Simulation summary

| formula | symmetry | system | method | result |
|---|---|---|---|---|
| tetragonal AlSc₂In | P4/mmm, tetragonal | - | PET-OMat-S (machine-learned potential) | lowest zone-center optical phonon frequency (negative if imaginary) 118.1 1/cm |
| rhombohedral ThOHCl | R3̄m, rhombohedral | - | SevenNet-0+D3(BJ) (machine-learned potential) | lowest zone-center optical phonon frequency (negative if imaginary) 62.11 1/cm |
| HfCuPtPd | Pmmm | - | DFT-PBEsol | lowest zone-center optical phonon frequency (negative if imaginary) 105.1 1/cm; e-ph coupling constant 0.461; electron mean free path λ (300 K) 4.101 nm |
| tetragonal InGa₂P₃ | I4̄m2, tetragonal | - | DFT-r2SCAN | lowest zone-center optical phonon frequency (negative if imaginary) 71.68 1/cm; average lattice thermal conductivity at room temperature 51.39 W/m-K; lattice thermal conductivity κ⊥ (normal to c) at room temperature 57.99 W/m-K; κl,avg (300 K, no isotope scattering) 53.70 W/m-K |
| monoclinic BiNbO₄ | C2/c, monoclinic | +2% biaxial strain in the (001) plane | LC-ωPBE | lowest zone-center optical phonon frequency (negative if imaginary) 30.91 1/cm |
| cubic KPF₆ | Fm3̄m, cubic | - | DFT-PBEsol | lowest zone-center optical phonon frequency (negative if imaginary) -30.22 1/cm; mean clamped-ion dielectric constant 1.615; long-wavelength index of refraction (isotropic average) 1.271; birefringence Δn (ne − no) 0.000 |
| BiTe3 | P4/mmm | - | DFT (LDA) | lowest zone-center optical phonon frequency (negative if imaginary) 35.81 1/cm |
| antifluorite Mg₂Ge | - | - | DFT-PBEsol | lowest zone-center optical phonon frequency (negative if imaginary) 215.8 1/cm |
| trigonal Hf₂S₂SeTe | P3m1, trigonal | - | rVV10 | lowest zone-center optical phonon frequency (negative if imaginary) 21.25 1/cm |
| CdI2-type SiS2 | P-3m1 | +3% biaxial strain in the (0001) plane, other dimensions held | BEEF-vdW | lowest zone-center optical phonon frequency (negative if imaginary) 220.3 1/cm |
| rhombohedral Cd₅STe₄ | R3m, rhombohedral | -1.6% uniaxial strain along [1-100] | DFT-r2SCAN | lowest zone-center optical phonon frequency (negative if imaginary) 20.71 1/cm |
| trigonal RaMgPH | P3m1, trigonal | - | rVV10+SOC | lowest zone-center optical phonon frequency (negative if imaginary) 117.8 1/cm |
| orthorhombic Pb₄SSeTe₂ | Pmm2, orthorhombic | - | PET-MAD-S 1.6 (machine-learned potential) | lowest zone-center optical phonon frequency (negative if imaginary) -85.02 1/cm |
| monoclinic Sr₆S₅Se | C2/m, monoclinic | +0.75% biaxial strain in the (001) plane | DFT-r2SCAN | lowest zone-center optical phonon frequency (negative if imaginary) 95.71 1/cm |
| Zr2Pd3Ag | P4mm | - | MACE-MPA-0 (machine-learned potential) | lowest zone-center optical phonon frequency (negative if imaginary) 84.22 1/cm |
| D0a NbNi₃ | - | +0.8% biaxial strain in the (010) plane | PET-OMat-S (machine-learned potential) | lowest zone-center optical phonon frequency (negative if imaginary) 126.1 1/cm |
| monoclinic Ba₂SrMgZn₂Se₆ | C2/m, monoclinic | - | DFT-r2SCAN | lowest zone-center optical phonon frequency (negative if imaginary) 50.24 1/cm; mean clamped-ion dielectric constant 5.319; long-wavelength index of refraction (isotropic average) 2.306 |
| tetragonal Cu₃In | I4/mmm, tetragonal | on the lattice of Cu3Al | MACE-MPA-0 (machine-learned potential) | lowest zone-center optical phonon frequency (negative if imaginary) 130.3 1/cm |
| delafossite AgAlO₂ | R3̄m, rhombohedral | +0.8% biaxial strain in the (10-10) plane | DFT-PBEsol | lowest zone-center optical phonon frequency (negative if imaginary) 100.8 1/cm; mean clamped-ion dielectric constant 6.038; long-wavelength index of refraction (isotropic average) 2.457 |
| rhombohedral Pd₃InSnBi | R3, rhombohedral | - | MACE-MPA-0 (machine-learned potential) | lowest zone-center optical phonon frequency (negative if imaginary) 35.73 1/cm |
| tetragonal SrCuFeB₂ | I4̄m2, tetragonal | - | SevenNet-l3i5 (machine-learned potential) | lowest zone-center optical phonon frequency (negative if imaginary) 91.83 1/cm |
| wolframite-type ScTaO₄ | P2/c, monoclinic | - | DFT-HSE06 | lowest zone-center optical phonon frequency (negative if imaginary) 118.0 1/cm |
| cubic ZrRuFeSi | F4̄3m, cubic | - | SevenNet-0 (machine-learned potential) | lowest zone-center optical phonon frequency (negative if imaginary) 81.64 1/cm |
| Ga2SbN2As | P3m1 | - | SOGGA | lowest zone-center optical phonon frequency (negative if imaginary) 71.31 1/cm |